We ran r2SCAN on the Ag2 Ge1 Mg1 Se4(100) surface (#82) (film thickness 14.8 Å) and found that its conduction band minimum below the vacuum level is 5.01 eV.

We ran PBEsol+D3(BJ) on the O2 Te1(010) surface (#43) (film thickness 7.9 Å) and found that its conduction band minimum below the vacuum level is 2.32 eV.

We ran MS-PBEl on the (010) surface of Co2P2O7 (P21/c) (14.5 Å film) (remark: not the ground state) and found that its conduction band minimum below the vacuum level is 4.52 eV.

When a neutral Se vacancy (site 1 of 4) in a sheet of ordered In0.875Ga0.125Se (supercell of 32 atoms) is calculated with HISS (remark: doubtful), the conduction band minimum below the vacuum level is 4.51 eV.

We ran rev-vdW-DF2 on a 2D sheet of As1 Sb3 Se6 (#11) (1-layer) and found that its conduction band minimum below the vacuum level is 4.43 eV.

When the (010) surface of CoPTe (Pca21) (17.4 Å film) is calculated with r2SCAN, the conduction band minimum below the vacuum level is 4.55 eV.

We ran WC on the ordered Ga0.5Al0.5N(100) surface (#29) (film thickness 13.6 Å) and found that its conduction band minimum below the vacuum level is 3.45 eV.

We ran HISS on the Cu1 K1 S1(001) surface (#62) (film thickness 9.3 Å) and found that its conduction band minimum below the vacuum level is 2.29 eV.

We ran SG4 on the (100) surface of CsGeTaS5 (P-1) (13.2 Å film) and found that its conduction band minimum below the vacuum level is 3.68 eV.

When the Cr1 Fr1 K2 O4(100) surface (#121) (film thickness 6.4 Å) is calculated with r2SCAN, the conduction band minimum below the vacuum level is 1.04 eV.

We ran mBEEF on the (101) surface of BaMg2Bi2 (I4/mmm) (13.2 Å film) and found that its conduction band minimum below the vacuum level is 3.74 eV.

We ran r²SCAN+SOC on the Al1 As1 B2 P2(100) surface (#5) (film thickness 5.1 Å) and found that its conduction band minimum below the vacuum level is 4.92 eV.

We ran r²SCAN+D3(BJ) on a 2D sheet of ordered MoS0.5SeTe0.5 (#8) (3-layer stack) (remark: doubtful) and found that its conduction band minimum below the vacuum level is 3.67 eV.

When a thin (100)-oriented layer of Br5 P1 Rb2 (thickness ≈ 12 Å, indices referred to the ordered cell, Cl substituted for the outermost Br) is calculated with PBEsol, the conduction band minimum below the vacuum level is 3.31 eV.

We ran r2SCAN on the Br1 F6 Rb1(11-20) surface (#166) (film thickness 11.7 Å) and found that its conduction band minimum below the vacuum level is 4.42 eV.

We ran PBEsol on the (010) surface of Ti2Te3 (C2/m) (7.5 Å film) and found that its conduction band minimum below the vacuum level is 4.30 eV.

We ran r²SCAN+rVV10 on the (001) surface of CoAsTe (P213) (5.9 Å film) and found that its conduction band minimum below the vacuum level is 4.63 eV.

When a 2D sheet of S7 Se1 Sn3 Zr1 (#6) (1-layer) is calculated with LDA, the conduction band minimum below the vacuum level is 6.09 eV.

When the Ag3 Te1(0001) surface (#194) (film thickness 4.7 Å) is calculated with r²SCAN+SOC, the conduction band minimum below the vacuum level is 4.03 eV.

We ran LDA on the Li4 O5 Se1(001) surface (#15) (film thickness 3.9 Å) and found that its conduction band minimum below the vacuum level is 2.69 eV.

When the C1 Cd1 N2(11-20) surface (#166) (film thickness 5.3 Å) is calculated with LDA, the conduction band minimum below the vacuum level is 3.26 eV.

We ran HSE06+D3 on a sheet of RhBr3 (C2/m) (2 layers) and found that its conduction band minimum below the vacuum level is 4.29 eV.

When a neutral S-on-Se antisite defect (site 5 of 5) in a sheet of S5 Se5 Sn4 Ti1 (supercell of 30 atoms) is calculated with r²SCAN+D3(BJ)-ATM, the conduction band minimum below the vacuum level is 5.68 eV.

We ran r2SCAN on the ordered Sn0.2Ge0.8Se0.4Te0.6(11-20) surface (#160) (film thickness 6.2 Å) (remark: doubtful: the cell's symmetry or starting geometry may have kept it from a lower structure) and found that its conduction band minimum below the vacuum level is 4.26 eV.

When the (10-10) surface of Al3PAs2 (P63mc) (6.9 Å film) is calculated with HSE06, the conduction band minimum below the vacuum level is 3.64 eV.

When the Br1 O4 Rb1(100) surface (#62) (film thickness 9.4 Å) is calculated with PBEsol+D3(BJ), the conduction band minimum below the vacuum level is 3.36 eV.

When the O2 Y1(010) surface (#12) (film thickness 3.7 Å) is calculated with r2SCAN, the conduction band minimum below the vacuum level is 1.34 eV.

We ran r²SCAN+D3(BJ) on the (100) surface of RbKSb2S4 (C2) (15.2 Å film) and found that its conduction band minimum below the vacuum level is 2.58 eV.

When the (11-20) surface of CaNiO3 (R-3c) (5.3 Å film) is calculated with r²SCAN+rVV10, the conduction band minimum below the vacuum level is 5.82 eV.

When a 2D sheet of Br6 Cu2 Sn1 (#148) (2-layer stack) is calculated with HISS, the conduction band minimum below the vacuum level is 5.05 eV.

When the ordered Sc0.25In0.25Ga0.5N(010) surface (#12) (film thickness 7.8 Å) is calculated with TASK, the conduction band minimum below the vacuum level is 4.12 eV.

We ran LDA on a 2D sheet of Hf1 Te5 (#8) (2-layer stack) (remark: doubtful) and found that its conduction band minimum below the vacuum level is 4.64 eV.